{"formula": "a single Co adatom on Ag(111) under 3% of biaxial compression", "xc": "RPBE", "remark": "not checked against measurements", "hopping diffusion barrier in the easiest direction [eV]": 0.034}
{"formula": "Zn2SnO4 (P4122) doped to 3.1×10²¹ cm⁻³ with Hf on the Zn sublattice (12.5% of sites)", "case": "periodic array of neutral dopants, site beside 6 O, at the undoped r2SCAN lattice, site symmetry 1", "xc": "r2SCAN", "remark": "not checked against measurements; another form is close in energy, and other methods may prefer it", "lattice strain along c if the cell were freed [%]": 1.488, "lattice strain perpendicular to c if the cell were freed [%]": 1.337, "linear lattice strain per dopant density [Å³]": 4.50, "calculated change in the band gap from the dopants' lattice strain alone [eV]": -0.176}
{"formula": "gas-phase oxidative addition NbCp(CO)3 + CH3OH → NbH(CH3O)Cp(CO)3", "xc": "ωB97X-D3(BJ)", "O-H distance (broken bond, in the product) [Å]": 2.46, "O-H Mayer bond order (broken bond, in the product)": 0.00, "Nb-O distance (new bond in the product) [Å]": 2.01, "Nb-O Mayer bond order (new bond in the product)": 0.77, "Nb-H distance (new bond in the product) [Å]": 1.79, "Nb-H Mayer bond order (new bond in the product)": 0.91}
{"formula": "H-decorated O vacancy near the Al2O3 interface on the As-terminated In0.5Ga0.5As(001) surface", "case": "1.8 Å into the amorphous Al2O3 from interface 1, the upper As-terminated (001) face of In0.5Ga0.5As against Al2O3", "xc": "HSE06", "remark": "one site in one model; not checked against measurements", "passivation reaction energy (negative if exothermic) exchanging atoms with H2 molecules (Fermi level at mid-gap of In0.5Ga0.5As) [eV]": -0.49}
{"formula": "OH-terminated amorphous Ta2O5 (4.7 OH nm⁻²)", "case": "etch step *Ta + *OH + HBr(g) → *Ta-Br + H2O(g) (HBr turning OH into H2O), at a site with one Ta that starts bonded to O at 1.86, O at 1.90, O at 1.93, O at 1.97, O at 2.16 and O at 2.17 Å, 1.27 nm² cell", "xc": "r2SCAN+rVV10", "remark": "one patch of a glass that a learned potential made; the saddle covers only a later part of the step; the surface is metastable, as it has a lower form", "Ta-Br distance at the transition state (a bond that the reaction forms) [Å]": 3.35, "O-H distance at the transition state (a bond that the reaction forms) [Å]": 0.99, "Br-H distance at the transition state (a bond that the reaction breaks) [Å]": 2.15, "O-Ta distance at the transition state (a bond that the reaction breaks) [Å]": 2.26}
{"formula": "HfZrO4", "sg": "Pc", "case": "F_{O}, on the O site with 1 Hf + 2 Zr neighbours at a mean 2.11 Å, net spin 0 μB at charge +1 and 1 μB at charge 0, in a metastable form at charge +1", "xc": "DD-r2SCAN", "remark": "such values missed their lab check", "vertical photoionization energy (electron release from charge 0) [eV]": 1.73}
{"formula": "SiF3–AsH2 cluster model of As-doped silicon with its Si–As bond cleaved by HF2⁻ in aqueous solution", "case": "3 further explicit waters, etchant at 1 mol/L, associative path", "xc": "PBE0-D3(BJ)/SMD//B3LYP-D4", "remark": "this method missed its lab check", "Gibbs energy of the first intermediate relative to the separated reactants (adduct, 25 °C) [kJ/mol]": -6.4, "Gibbs energy of the second transition state relative to the separated reactants (Si-F forms and H transfer, 25 °C) [kJ/mol]": 18.1, "Gibbs energy of the second intermediate relative to the separated reactants (adduct, 25 °C) [kJ/mol]": 0.9, "Gibbs energy of the third transition state relative to the separated reactants (Si-As breaks and 2 H transfers, 25 °C) [kJ/mol]": 6.2, "Gibbs energy of the product complex relative to the separated reactants (25 °C) [kJ/mol]": -97.2}
{"formula": "β-Ga2O3", "case": "Zn_{Ga}, on the Ga site with 4 O neighbours at a mean 1.84 Å, net spin 1 μB at charge 0 and 0 μB at charge -1, in a metastable form at charge -1", "xc": "DD-r2SCAN", "transition level above valence band (0/-1) [eV]": 1.81, "transition level below conduction band (0/-1) [eV]": 3.73, "observed": "Ga2O3 (β, C2/m): defect level above the valence band 0.79 eV (film, for Zn, deep acceptor, Zn on Ga site, Mg-Zn co-doped, optical absorption)"}
{"formula": "gas-phase abstraction pathway from MoO2Br2 + GeH3 to MoO2Br + GeH3Br", "xc": "ωB97X-D3(BJ)", "Hirshfeld charge on the Mo in the first product [e]": 0.83, "Ge-Br distance (new bond in the second product) [Å]": 2.30, "Ge-Br Mayer bond order (new bond in the second product)": 1.01, "Hirshfeld charge on the Ge in the second product [e]": 0.30}
{"formula": "amorphous In-Zn-O with In:Zn = 2:1", "case": "In atom (with a share of the trapped electrons; neighbours O at 2.08, 2.15, 2.19 and 2.35 Å; nearest metal In at 2.93 Å; 2.26 Å from the defect) at interstitial H (charge -1; as a hydroxyl; nearest metals Zn at 2.2 Å, In at 2.3 Å, In at 2.4 Å, In at 2.6 Å and Zn at 2.7 Å)", "xc": "HSE06 on r2SCAN geometries", "remark": "such values missed their lab check, which had only other elements; a learned potential made the glass; it may ionize in a larger cell; metals trap two of the electrons, and in HSE06 such forms are almost never as stable as charge +1; includes a lasting rearrangement of the glass", "quadrupole coupling C_Q of ¹¹⁵In [MHz]": -308, "field-gradient asymmetry η": 0.73}
{"formula": "pristine cobalt (0001) substrate", "case": "W atom (in F5W; bonded to 5 F, and to Co of the surface) of the adsorbed product of the step WF6 → WF5* + F*, coverage 1.19 per nm²", "xc": "r2SCAN ΔSCF on r2SCAN+rVV10 geometries", "remark": "its lab check passed, but had no case like this; its calibration, in a metal, may not carry over; the product may have lower forms; about the mean of a spin-split line; less sure for a transition metal in a compound", "core-level W 4f7/2 binding energy (from the Fermi level, calibrated to one measured line) [eV]": 33.57}
{"formula": "α-cristobalite SiO2(101) with 4.9 single silanols per nm²", "case": "N atom (in C8H17CoN2; bonded to 2 C and Co; accepting an H bond from O; one of 2 alike) of the adsorbed product of the step O-H* + Co(iPr-amd)2 → O-Co(iPr-amd)* + HiPr-amd (iPr-amd = N,N'-diisopropylacetamidinato), coverage 0.61 per nm²", "xc": "r2SCAN ΔSCF on r2SCAN+rVV10 geometries", "remark": "its lab check passed, but had no case like this; the product may have lower forms", "core-level N 1s binding energy (from the vacuum level of the adsorbate-free surface, calibrated to one measured line) [eV]": 403.27}